First-principles data

We ran HSE06-D3(BJ) on r2SCAN+rVV10 geometries on a stack of two identically oriented GaSe monolayers with a lateral offset midway between those of AbbA BccB and AbbA CaaC (in-plane lattice strained +4% along both axes, site letters run upward, cations lowercase and anions uppercase) (remark: not checked against measurements; sensitive to the layer spacing, which this method didn't relax) and found that its total energy relative to the AbbA BccB-stacked bilayer is 26.08 meV per unit cell. When a parallel bilayer of GaSe-type InTe midway between AbbA BccB and AbbA CaaC stacking (sites lettered from the bottom, anions in capitals) is calculated with HSE06-D3(BJ) on r2SCAN+rVV10 geometries (remark: not checked against measurements; sensitive to the layer spacing, which this method didn't relax), the total energy relative to the AbbA BccB-stacked bilayer is 40.01 meV per unit cell. When a bilayer of GaSe-type In2SeTe (Se-In-In-Te from the bottom) with its upper layer shifted 1/6 of the cell's long diagonal from AbbA AbbA stacking (sites lettered from the bottom, anions in capitals, AbbA BccB is at 1/3) is calculated with r2SCAN+rVV10 (remark: not checked against measurements), the total energy relative to the AbbA BccB-stacked bilayer is 61.01 meV per unit cell, the spacing of the atomic planes bounding the van der Waals gap is 3.710 Å and the electrostatic potential step Δφ across the slab (vacuum above minus below) is 555.8 mV. We ran r2SCAN+rVV10 on a bilayer of GaSe-type GaInSe2 (Se-Ga-In-Se from the bottom) with its upper layer shifted 5/6 of the cell's long diagonal from AbbA AbbA stacking (sites lettered from the bottom, anions in capitals, AbbA BccB is at 1/3) (remark: not checked against measurements) and found that its total energy relative to the AbbA BccB-stacked bilayer is 48.66 meV per unit cell, its spacing of the atomic planes bounding the van der Waals gap is 3.610 Å and its electrostatic potential step Δφ across the slab (vacuum above minus below) is -469.4 mV.